First-principles data

bilayer of GaSe-type Ga2SSe (Se-Ga-Ga-S from the bottom) on GaS in AbbA CaaC stacking, anion positions in capital letters, lowest plane first, strained to remove the lattice mismatch; rev-vdW-DF2 (remark: not checked against measurements); valence band edge Ev relative to the vacuum above the top surface: -6.177 eV; CBM vs. vacuum (top surface): -4.440 eV
a bilayer of α-In2Se3-type Al2Te3 (fourfold side down) in AbBcA BaAcB stacking, sites lettered from the bottom, anions in capitals; HSE06 on r2SCAN+rVV10 geometries (remark: not checked against measurements; rough, as the gap is nearly or fully closed); top of the valence band at 0.26 of the distance from Γ to M referred to the vacuum level above: -6.035 eV; VBM weight on layer 1 from the bottom: 0.00 %; VBM weight on layer 2 from the bottom: 100 %; CBM with respect to the top-surface vacuum level (at 0.96 of the distance from Γ to M): -5.954 eV; share of the CBM partial charge density in layer 1 from the bottom: 98 %; share of the CBM partial charge density in layer 2 from the bottom: 2 %
an α-In2Se3-type monolayer of Ga2SSe2 (S-Ga-Se-Ga-Se from the bottom), the polar form is the one with its fourfold metal below, in the reversed form with its fourfold metal above, on the polar form's lattice; DFT (LDA) (remark: not checked against measurements); valence band edge Ev relative to the vacuum above the top surface: -4.963 eV; CBM vs. vacuum (top surface): -3.747 eV
bilayer In2Te3 in the α-In2Se3 structure with oppositely polarized layers (tetrahedral sides inward, AcBbA BcCaB stacking), site letters run upward through the stack, cations lowercase and anions uppercase; DFT (LDA) (remark: not checked against measurements; a layer's own planes slip at some shifts, so it may keep its form only by symmetry); valence band edge Ev relative to the vacuum above the top surface: -5.616 eV; CBM vs. vacuum (top surface): -5.212 eV
AbC AcB-stacked ZrSSe on ZrS2, with ZrSSe ordered S-Zr-Se from the bottom, anion positions in capital letters, lowest plane first, strained to remove the lattice mismatch; DFT (LDA) (remark: not checked against measurements); valence band edge Ev relative to the vacuum above the top surface: -5.876 eV; CBM vs. vacuum (top surface): -5.530 eV
parallel bilayer of ZnCl2 in the CdI2 structure on HfS2, stacking AbC–BcA, anion positions in capital letters, lowest plane first, strained to remove the lattice mismatch; r2SCAN+rVV10 (remark: not checked against measurements); Γ-point valence band edge referenced to the upper vacuum level: -6.588 eV; VBM weight on layer 1 from the bottom: 100 %; VBM weight on layer 2 from the bottom: 0.00 %; conduction band minimum at M relative to the top vacuum level: -5.118 eV; share of the CBM partial charge density in layer 1 from the bottom: 100 %; share of the CBM partial charge density in layer 2 from the bottom: 0.00 %
2D TaOBrI of NbOI2 type with alternating Br–I bridge order and metal pairing across Br, relaxed from a polar initial structure; PBEsol with spin-orbit coupling (remark: not checked against measurements; it has no polar well); valence band maximum relative to the vacuum above (at X): -5.229 eV; E_CBM(Y) − E_vac (top side): -4.445 eV
bilayer of GaSe-type Ga2SeTe (Se-Ga-Ga-Te from the bottom) on SnSe2 in AbC AccA stacking, anion positions in capital letters, lowest plane first, strained to remove the lattice mismatch; rev-vdW-DF2 (remark: not checked against measurements; rough, as the gap is nearly or fully closed); valence band edge Ev relative to the vacuum above the top surface: -5.094 eV; CBM vs. vacuum (top surface): -5.033 eV
bilayer of HfSSe (S-Hf-Se from the bottom) in AbC BaC stacking, site letters run upward through the stack, cations lowercase and anions uppercase; rev-vdW-DF2 with spin-orbit coupling (remark: not checked against measurements); Γ-point valence band edge referenced to the upper vacuum level: -5.760 eV; VBM weight on layer 1 from the bottom: 25 %; VBM weight on layer 2 from the bottom: 75 %; conduction band minimum at M relative to the top vacuum level: -5.256 eV; share of the CBM partial charge density in layer 1 from the bottom: 99 %; share of the CBM partial charge density in layer 2 from the bottom: 1 %